Calculated properties

PBEsol on HSE06 geometries run on diamond cubic Si (space group Fd-3m, cubic), Cu_Si, charge 0, spin 1/2, about Cs symmetry, nucleus: Si with 4 Si at 2.35 to 2.36 Å, 3.86 Å from the atom with the most spin, mean of 2 alike (remark: not the lowest state that a search found; not HSE06's ground state; a mean over unlike nuclei or directions; may be spin-contaminated; sensitive to the k-mesh; the isotropic part lacks core polarization) finished: ²⁹Si isotropic hyperfine coupling constant = -12.3 MHz, anisotropic HF interaction constant b for ²⁹Si (defined by A∥ = a + 2b) = -3.67 MHz